At the r2SCAN+rVV10 level, TiZrS4 in P2/m, no. 10 shows a density of 3.51 g/cm³, an energy above competing phases of 23 meV/atom and a cohesive energy of 5.50 eV/atom.

According to rev-vdW-DF2, CaCuO2 in Amm2 has a density of 4.60 g/cm³ and an energy above competing phases of 41 meV/atom.

According to r2SCAN+rVV10, Ba2AsCl in P6_3/mmc, no. 194 has a density of 4.39 g/cm³, an energy above competing phases of 28 meV/atom and a cohesive energy of 4.21 eV/atom.

At the PBEsol level, Zr2CaSrO6 in P4_2mc, no. 105 shows a density of 5.10 g/cm³.